Computed values

hexagonal RuHfGe (P-6m2) was studied in r²SCAN, where its E_f equals -0.58 eV atom⁻¹.